Task: estimate the r2SCAN+D3(BJ) result for In_Sb in enargite-type Cu3SbS4 (sublattice concentration 1/4).
Answer: electronic density of states near the Fermi level (within about 0.4 eV) 0.358 states/eV per atom

Q: What does r2SCAN+SOC give for Te_I in Sn3La5I (P6_3/mcm, hexagonal) (sublattice concentration 1/4)?
A: The electronic density of states near the Fermi level (within about 0.4 eV) is 0.774 states/eV per atom.

Q: What does HSE06 give for Nb3TiC2Ge2 (P3m1)?
A: The electronic density of states near the Fermi level (within about 0.4 eV) is 0.368 states/eV per atom.

Task: estimate the HSE06 result for neutral V_Zr in ZrLaGe (I4/mmm, tetragonal) (30-atom supercell).
Answer: electronic density of states near the Fermi level (within about 0.4 eV) 0.946 states/eV per atom

Task: estimate the PBEsol result for neutral V_Ta in PdTa2Ti5 (Fmm2, orthorhombic) (32-atom supercell).
Answer: electronic density of states near the Fermi level (within about 0.4 eV) 1.408 states/eV per atom

Task: estimate the v2-sregTM result for Cd_Si in CaF2-type cobalt disilicide (Cd doping level: 25%).
Answer: electronic density of states near the Fermi level (within about 0.4 eV) 0.589 states/eV per atom

Q: What does PBEsol give for a neutral C vacancy in Ti2Nb3CN4 (P-6m2) (40-atom cell)?
A: The electronic density of states near the Fermi level (within about 0.4 eV) is 0.465 states/eV per atom.

Q: What does PBEsol give for neutral Ca_i in CuCa4 (Pm-3m, cubic) (40-atom supercell) (remark: doubtful: the cells may differ in a second way, such as a distortion that only some of them made, so their differences needn't come from the stated change)?
A: The electronic density of states near the Fermi level (within about 0.4 eV) is 1.002 states/eV per atom.